DFT results

In4AlAs5 (Cm, #8), +1.5% [010] uniaxial strain by PBEsol => E_strain 1.389 meV/atom, uniaxial tensile stress (negative in compression) 1.105 GPa
Ta2W2Mo3 (C2/m, #12), under biaxial strain of -2.4% in the (001) plane, other dimensions fixed by EAM (force field) => E_strain 36.43 meV/atom, mean biaxial stress (tension positive) -15.73 GPa